First-principles data

* m-zirconium(IV) oxide, osmium-for-zirconium substitution (Os_{Zr}), charge +1, spin 3/2, about C1 symmetry, nucleus: Os with 6 O at 1.90 to 2.04 Å, part of the defect and with the most spin: r²SCAN on HSE06 geometries (remark: transition-metal guests' couplings missed their lab check; the orbital term is left out, and may be large; the isotropic part lacks core polarization; in a test radical the isotropic part was over 25% off the all-electron value) b(¹⁸⁹Os) (with A∥ = a + 2b) 4.56 MHz